Simulation summary

Within GGA-PBEsol, random substitution of aluminum by silicon in AlIr in Pm-3m (Al-site fraction 12%, overall site fraction 6.1/100) (remark: a cell changed shape, which a film might not allow) is found to have a Fermi-level DOS per atom of 0.29 states/(eV atom).